First-principles data

1. HfTi₂GeC₄ (No. 156): r2SCAN formation energy -0.22 eV per atom
2. La₃ZnIn₂ (No. 123): PET-MAD-S 1.6 (machine-learned potential) formation energy -0.52 eV per atom
3. SrAuSi (No. 187): RPA@r2SCAN formation energy -0.58 eV per atom
4. B3GaP4 (P3m1): PBEsol formation energy -0.23 eV per atom
5. Ag₂PbCdCl₆ (No. 146): r2SCAN+D3(BJ) (remark: doubtful: it includes the strain energy of another functional's geometry) formation energy -1.08 eV per atom
6. BaMgTeSe (No. 6): LDA formation energy -1.46 eV per atom
7. NiIn6 (P4/mmm): LDA (remark: doubtful: it includes the strain energy of another functional's geometry) formation energy -0.01 eV per atom
8. Ag₂SnH₆ (No. 225): PBEsol formation energy 0.75 eV per atom
9. Ga₂AlP₂Sb (No. 8): PBEsol formation energy -0.31 eV per atom
10. TaW₃B₄ (No. 25): HSE06 (remark: doubtful: it includes the strain energy of another functional's geometry) formation energy -0.52 eV per atom
11. NaCuZnSnSe₄ (No. 82): HSE06 formation energy -0.66 eV per atom
12. Cs₂RbK₃At₆ (No. 8): r2SCAN formation energy -1.76 eV per atom
13. TiGe3 (I4/mmm): PET-OMAD-S (machine-learned potential) formation energy -0.17 eV per atom
14. Ba₂Ga (No. 140): r2SCAN formation energy -0.27 eV per atom
15. InAl₅Sb₆ (No. 21): PET-OMAD-S (machine-learned potential) formation energy -0.11 eV per atom
16. Si2SeS3 (C2): PET-OMAD-S (machine-learned potential) formation energy -0.59 eV per atom